First-principles data

harmonic transition-state theory on r2SCAN+rVV10//rev-vdW-DF2 run on reaction Co(CH3CH(CH2)CH3)(tmeda)Cl* → Co(tmeda)Cl* + CH3CH(CH2)CH3* on Al/Co-terminated CoAl(110), tmeda: tetramethylethylenediamine (remark: the same calculation in rev-vdW-DF2 missed its lab check on barriers; the energy of spin polarization is rev-vdW-DF2's; may be too high, as its change with spin is borrowed; the barrier may be far too high, as the path may not begin at the reactant's lowest pose; the slab's lower magnetic state isn't used) finished: log10 of the reverse rate constant in s⁻¹ at 300 °C, per site at unit coverages = -0.8
rev-vdW-DF2 run on Hf adatom defect in free-standing monolayer InSe (remark: the same atoms are lower as another defect; not checked against measurements) finished: E_f (q = 0) vs. hcp Hf = 1.76 eV
RPBE//rev-vdW-DF2 run on (110) facet of RhAl, Al/Rh-terminated, with adsorbed NH₂, 1.01 nm² cell (remark: not checked against measurements) finished: E_f per adsorbate at 1.0 nm⁻² (average, referenced to NH₃(g) and H₂(g)) = -0.01 eV, E_f per adsorbate at 4.0 nm⁻² (average, referenced to NH₃(g) and H₂(g)) = 0.08 eV, E_f per adsorbate at 5.9 nm⁻² (average, referenced to NH₃(g) and H₂(g)) = 0.08 eV, E_f per adsorbate at 7.9 nm⁻² (average, referenced to NH₃(g) and H₂(g)) = 0.13 eV, E_f per adsorbate at 8.9 nm⁻² (average, referenced to NH₃(g) and H₂(g)) = 0.26 eV, E_f per adsorbate at 9.9 nm⁻² (average, referenced to NH₃(g) and H₂(g)) = 0.38 eV
PBE0-D3(BJ)//ωB97X-D3(BJ) run on the gas-phase ion-pair formation e⁻ + Pd(allyl)2 → Pd(allyl)⁺ + allyl⁻ + e⁻ (remark: not checked against measurements) finished: thermochemical threshold at 0 K = 8.87 eV
RPBE//r2SCAN+rVV10 run on otherwise H-covered Si(001)-(2×1) with SB steps (nonrebonded), reaction C2H2(g) → C2H2* (addition to dangling bonds; one C atom bonds to each site) at two neighbouring atoms of a step's edge (bare Si and bare Si), 4.73 nm² cell (remark: not checked against measurements) finished: reaction energy relative to the separated reactants = -2.67 eV
ωB97M-V without VV10//ωB97X-D3(BJ) run on gaseous GaMe(NHtBu), name: (tert-butylamido)(methyl)gallium finished: permanent dipole moment (PDM) = 0.49 D
rev-vdW-DF2//r2SCAN+rVV10 run on initially clean, siloxane-capped alpha-quartz SiO₂(0001) after adsorption of 2.8 × 10¹⁴ HF molecules/cm², reaction HF(g) → HF(surface, split or whole), 1.44 nm² cell (remark: not checked against measurements; a rebuilt layer, which a real surface needn't reach) finished: average reaction energy from zero to this coverage = -1.22 eV, mean ΔE_rxn from 1.4 nm⁻² up to this coverage = -1.12 eV
r²SCAN run on amorphous In-Ga-Zn oxide (In:Ga:Zn = 3:1:2), Zn atom (bonded to 4 O; 3.41 Å from the defect) at an O vacancy holding one H (charge -1; as H on metal; the missing O was bonded to 2 In and 1 Ga; nearest metals Ga at 1.8 Å, In at 2.2 Å, In at 2.4 Å, Ga at 3.4 Å and Zn at 3.5 Å) (remark: not checked against measurements; a learned potential made the glass; it may ionize in a larger cell; metals trap two of the electrons, and in HSE06 such forms are almost never as stable as charge +1; without the cell's charged background, about 0.2 eV higher per unit of positive charge; with the core hole its sign may differ) finished: Zn 1s XPS binding energy shift (initial-state approximation) referenced to the mean of all Zn sites in the defect-free film = -0.34 eV, initial-state Zn 1s core-level binding energy shift relative to the same atom in the defect-free structure = -0.01 eV
rev-vdW-DF2 run on the reaction Ir(CH2CHCH2)(CO)3* → Ir(CH2CHCH2)(CO)2* + CO* on Al/Ir-terminated IrAl(110) finished: length of the breaking Ir-C bond in the transition state = 2.60 Å, modulus of the imaginary harmonic frequency of the transition structure on a rigid slab = 9 cm⁻¹, net Bader charge of the adsorbate at the transition state = -1.14 e, zero-point energy contribution to the forward activation barrier = -0.05 eV
PBE0-D3(BJ)//ωB97X-D3(BJ) run on ligand-exchange pathway from SiH₃N(CH₃)₂ + AlCl₃ to SiH₂ClN(CH₃)₂ + AlHCl₂ in the gas phase (remark: not checked against measurements; the saddle lies below the separated products) finished: enthalpy barrier at 298 K with respect to the free reactants on the singlet potential energy surface = 7.5 kJ mol⁻¹
transition-state theory on rev-vdW-DF2//r2SCAN+rVV10 run on clean W(110), tricarbonyl(trimethylenemethane)ruthenium adsorbed on a full inhibitor layer of aniline (bound by aniline → C6H6N* + ½ H2; 2.0 per nm²), less one molecule per cell,, 1.48 nm² cell, gas at 10 Pa (remark: not checked against measurements; the adsorbed molecule has taken so much charge that it has all but reacted; with estimated vibrations) finished: log10 of the equilibrium fractional coverage of the molecular (non-dissociated) precursor state at 250 °C, ignoring its reactions = 0.0
a collision-limit estimate on ωB97M(2)//PBE0-D3(BJ) with Lindemann falloff run on gas-phase reaction AlH2(CH3CH(CH3)O) → AlH2 + CH3CH(CH3)O (remark: not checked against measurements) finished: upper-limit log10 k (k in s⁻¹) at 300 °C with 100 Pa of N₂ as bath gas = -26.3
r²SCAN run on low-density amorphous structure of InGaZnO₄ at 5.24 grams per cubic centimetre, O atom (bonded to 1 In, 1 Ga and 1 Zn; 3.53 Å from the defect) at interstitial H (charge -1; as H on metal; nearest metals Ga at 1.5 Å, Ga at 2.8 Å, Zn at 3.0 Å, Ga at 3.1 Å and Zn at 3.7 Å) (remark: such values missed their lab check; a learned potential made the glass; usually not the lowest form at this charge) finished: nuclear quadrupole coupling constant C_Q of ¹⁷O = 5.31 MHz, quadrupolar asymmetry = 0.75
r²SCAN run on diffusion of Pt along the Σ9 (221)[1-10] symmetric tilt grain boundary of fcc Cu (remark: this method missed its lab check) finished: relative stability of substitutional Pt (energy above the lowest-energy Pt state there) = 0.00 eV, energy of the Pt_Cu–V_Cu pair relative to the most stable Pt state there = 0.47 eV, relative stability of the Pt interstitial/interstitialcy (energy above the lowest-energy Pt state there) = 0.95 eV
r2SCAN+rVV10 on rescaled PBEsol geometries run on cubic molybdenum (Im-3m, cubic), adsorbed Cl* on the (110) facet, unreconstructed, with the step along [1-11], on the vicinal (5 4 -1) surface with terraces 11.5 Å wide, one Cl per 8.1 Å of step (remark: not checked against measurements) finished: step-edge binding energy E_b (most favourable terrace site to most favourable step site, positive for attraction to the step) = 0.38 eV, change in step line energy upon Cl segregation from the terrace to the step edge = -46 meV/Å, log10 enrichment factor of the preferred step site over the preferred terrace site from dilute-limit Boltzmann statistics at 25 °C = 6.4, log10 enrichment factor of the preferred step site over the preferred terrace site from dilute-limit Boltzmann statistics at 200 °C = 4.0, log10 enrichment factor of the preferred step site over the preferred terrace site from dilute-limit Boltzmann statistics at 400 °C = 2.8
r2SCAN-D4//ωB97X-D3(BJ) run on gas-phase dissociative electron attachment e⁻ + YCl3(SMe2) → YCl2(SMe2) + Cl⁻ (remark: not checked against measurements) finished: thermochemical threshold at 0 K = 2.13 eV
rev-vdW-DF2 run on surface-bound CH₃O on PtSi (011) in the b < a < c axis setting, Si-terminated (remark: this method missed its lab check) finished: formation energy relative to CH₄(g), H₂O(g) and H₂(g) = -0.47 eV
transition-state theory on rev-vdW-DF2//r2SCAN+rVV10 run on pristine C54-TiSi₂(001), reaction Hf(NMe2)4 → C8H23HfN4* + H* (by C-H scission; Hf(NMe2)4 = tetrakis(dimethylamido)hafnium) at a full inhibitor layer of 3-hexyne (bound by hexyne → C6H9* + H*; 2.6 per nm²), less one molecule per cell,, 1.57 nm² cell, gas at 10 Pa (remark: not checked against measurements; assumes that the H is carried off; from a constrained structure, not a true saddle; the slab has a lower form; with estimated vibrations) finished: log₁₀ of the net reaction rate per surface site (s⁻¹) at 150 °C, side reactions ignored = -2.3, log₁₀ of the net reaction rate per surface site (s⁻¹) at 250 °C, side reactions ignored = -3.2, log₁₀ of the net reaction rate per surface site (s⁻¹) at 350 °C, side reactions ignored = -3.8
PBEsol on rescaled r2SCAN geometries run on tetragonal titanium trialuminide (I4/mmm, tetragonal), bound O–vacancy pair, with the vacancy on the Al site,, the lowest of the inequivalent Al sites (remark: not checked against measurements) finished: log₁₀(N_vac/N_host) for a trapped O fraction of 0.5 at T = 100 °C = -18.3, log₁₀(N_vac/N_host) for a trapped O fraction of 0.5 at T = 400 °C = -10.4, log₁₀(N_vac/N_host) for a trapped O fraction of 0.5 at T = 800 °C = -6.8
B2GP-PLYP-D3(BJ)//ωB97X-D3(BJ) run on gaseous Te(iPr)⁺, triplet, cation of: isopropyltellurium (remark: the singlet is spin-contaminated, so the true gap is probably about twice this) finished: singlet–triplet electronic energy gap (E_S − E_T) = 0.38 eV
LC-ωPBE-D3(BJ)/SMD//B3LYP-D4 run on the aqueous cleavage of the Ga-P bond of Ga(OH)2(H2O)-PH2 (a cluster model of GaP) by water, 6 further explicit waters, in pure water, hydrolysis (remark: this method missed its lab check; the change with temperature is unreliable; the metal has fewer neighbors than in many solids, so may react far more easily than its film; the metal may hold too few waters; ωB97M-V's barriers on metals are below measured ones) finished: log10 k (Eyring, per bond, k in s⁻¹, 80 °C, pure water) = 5.1, log10 k (Eyring, per bond, k in s⁻¹, 160 °C, pure water) = 4.5
r²SCAN run on zinc oxide, defect pair of lithium replacing zinc and tin replacing zinc, charge +1, atom: O with 1 Sn at 1.97 Å, 2 Zn at 1.98 Å and 1 Li at 2.07 Å, 2.0 Å from the defect finished: QTAIM atomic charge of O in the ground state = -1.29 e, defect-induced change in the Bader charge on oxygen = -0.02 e
HSE06-D3(BJ)//r2SCAN+rVV10 run on fluorinated anatase TiO₂(101), with 10.3 F per nm², reaction Ti* + 4 F* + 2 HCl(g) → Ti vacancy + TiF2Cl2(g) + 2 HF(g) at a top Ti atom (originally bonded to 4 O and 2 F), 1.16 nm² cell (remark: r2SCAN+rVV10 missed its lab check on which materials etch) finished: overall reaction energy per atom removed = 3.98 eV
DD-r2SCAN run on orthorhombic hafnium oxide (Pca2₁, orthorhombic), vacant hafnium site, net spin 0 μB at charge 0 and 1 μB at charge -1 (remark: the same atoms are lower as another defect) finished: trap level E_t − E_v (0/-1) = 1.82 eV, trap depth E_c − E_t (0/-1) = 5.05 eV